Compound; Symmetry; System; Theory; Remark; Result
4H-SiC; P63mc; P on C's site next to Ti on Si's site, 4H polytype, charge 0, spin 1/2, on the quasi-cubic site of C and the quasi-cubic site of Si, about Cs symmetry, nucleus: Ti with 4 C at 1.97 to 2.40 Å, 1 P at 2.36 Å and 1 Si at 2.63 Å, part of the defect and with the most spin; r2SCAN on HSE06 geometries; "transition-metal guests' couplings missed their lab check; not fully relaxed; much of the isotropic part may be the PAW potential's error; the orbital term is left out, and may be large; in a test radical the isotropic part was over 25% off the all-electron value"; ⁴⁷Ti isotropic hyperfine coupling constant 14.9 MHz
hexagonal pentatitanium trisilicide; P6₃/mcm, no. 193; point defect Sb_{Ti}, lowest-energy inequivalent site; r2SCAN; not checked against measurements; dissolution energy of Sb with elemental bulk Sb and Ti as reference states 2.90 eV
interstitial hydrogen near the GeO₂/Ge(110) heterointerface; -; amorphous GeO₂ layer, 4.8 Å away from interface 2, bonded to 1 oxygen atom(s) when the charge is +1 and 1 when it is -1; HSE06; "one site in one model; one charge is only metastable; the H stays a proton, with its electrons on the stack's own atoms; its depth differs with its charge; this method missed its lab check; includes rebonding"; ΔQ (+1/-1) 15.3 amu^½ Å
ordered Hf₀.₅Zr₀.₅O₂; Pc, no. 7; (Ta_{Hf} + Si_{Hf}) complex, chemically ordered alloy, most stable configuration at every charge state; HSE06; "its two charges lie on unlike sites or axes; not checked against measurements"; "transition level ε(−/+) measured from the VBM 4.82 eV; pressure derivative of the (+1/-1) level position above the valence-band maximum 14 meV/GPa; rate of change with pressure of EC − ET for the (+1/-1) level -3 meV/GPa"
amorphous In-Ga-Zn oxide (In:Ga:Zn = 5:1:3); -; nearest metal to an H on metal at an O vacancy holding two H (charge +2); HSE06 ΔSCF on r2SCAN geometries; "not checked against measurements; a learned potential made the glass; without the cell's charged background, about 0.2 eV higher per unit of positive charge; some sites include a lasting rearrangement of the glass"; "In 3d XPS binding-energy shift from the element's average in the defect-free film (mean over 5 In-occupied sites) 0.30 eV; minimum In 3d core-level shift (CLS) across 5 In sites, referenced to the mean In binding energy in the defect-free film -0.02 eV; In 3d BE shift vs. the defect-free film's In mean (highest of 5 sites occupied by In) 0.77 eV"
pristine Si(100) in the p(2×2) buckled-dimer reconstruction after an uptake of 1.7 HCl nm⁻²; -; recoil ejection of H from the surface, H atom 0.51 Å below the topmost atom, with 1 H-Si bond to the surface, 3.706 eV recoil along the outward surface normal, 1.18 nm² cell, 0 K, single trajectory; r2SCAN molecular dynamics; -; "net potential-energy increase ΔEp after 2.14 fs 1.10 eV; net potential-energy increase ΔEp after 4.94 fs 2.49 eV; net potential-energy increase ΔEp after 9.17 fs 3.12 eV; net potential-energy increase ΔEp after 15.19 fs 3.38 eV"
cubic zirconium(III) nitride; Fm3̄m, no. 225; bound P–vacancy pair, with the vacancy on the Zr site,, phosphorus with 1 N in its first coordination shell; PBEsol on rescaled r2SCAN geometries; not checked against measurements; "binding energy Eb between the vacancy and the P interstitial (zero-point vibrations omitted, positive if binding is favourable) 3.02 eV; zero-point-corrected vacancy binding energy E_bind of interstitial P (ZPE from r2SCAN, positive when binding is favorable) 3.04 eV"
pristine monoclinic ZrO₂(1̄11) slab after swapping 6.8 O atoms per nm² for 2 Br atoms each; -; periodic surface cell, 1.33 nm² in area; RPBE//r2SCAN+rVV10; a rebuilt layer, which a real surface needn't reach; change in the vacuum level from the unmodified surface, with potentials aligned deep in the slab 1.67 eV
amorphous mixed oxide of indium, gallium and zinc in the atomic proportions 1:1:2; -; "metal with a share of the trapped electrons at interstitial H (charge -1; with two electrons trapped on metals)"; LAK ΔSCF on r2SCAN geometries; "not checked against measurements; a learned potential made the glass; some sites may ionize in a larger cell; some sites aren't minima in HSE06; most sites include a lasting rearrangement of the glass; most sites are probably less stable than at charge +1"; dispersion (1 s.d.) of gallium 2p core-level shifts among the 8 such sites occupied by gallium 0.08 eV
Mn substitution for Si at the (111) TB in MnP-type NiSi; -; lowest-energy site, one solute atom per 1.14 nm²; r2SCAN; -; "r_min(Mn–Ni) measured from the solute 2.42 Å; r_min(Mn–Si) measured from the solute 2.64 Å; Bader charge of solute Mn 0.79 e; magnetic moment of the Mn solute (Hirshfeld) 3.86 μB; Voronoi polyhedral volume of the Mn solute atom 13.7 Å³"
transition state in the aqueous cleavage of Zr-O in the Zr(OH)₃-OZr(OH)₃ model cluster of ZrO₂ by the OH⁻ ion; -; "4 further explicit waters, etchant at 1 mol/L, hydrolysis; at this point: Zr-O breaks"; B3LYP-D4/C-PCM; -; "Zr–O_LG distance (LG: leaving group) 3.083 Å; absolute value of the imaginary frequency 97 1/cm"
one adsorbed P atom on an Ag(111) substrate; -; -; r2SCAN+rVV10; this method missed its lab check on barriers; lowest hopping diffusion barrier 0.127 eV
wurtzite AlN with Sr on 25% of the cation sites and Ge on 25% of the cation sites; -; stress-free, one quasi-random Al24Sr12Ge12N48 cell; r2SCAN+rVV10; -; "density (ρ) 4.415 g/cc; effective polar phonon frequency (⊥ c) 487 1/cm; c-axis effective polar phonon wavenumber 432 1/cm"
NaCl-type AlN with 8.33% B and 8.33% Y substitution on the cation sublattice; -; cell and ions relaxed to zero stress, single Al₄₀B₄Y₄N₄₈ SQS cell; r2SCAN+rVV10; this method missed its lab check; energy relative to the wurtzite phase 336.8 meV per formula unit
aqueous oxidation of the Ge-H bond of Ge(GeH3)3-H (a cluster model of germanium) by peracetic acid with HF; -; concerted oxidation pathway, 3 extra explicit waters, 1 mol L⁻¹ pre-associated etchant; ωB97M-V/SMD//B3LYP-D4; this method missed its lab check; "electronic energy of the reactant complex relative to the isolated reactants -40.6 kJ/mol; electronic energy of the exit-channel complex relative to the separated-reactant asymptote -400.5 kJ/mol"
gaseous SbH2(OtBu); -; name: (tert-butoxo)dihydridoantimony; ωB97X-D3(BJ); -; ZPE 3.824 eV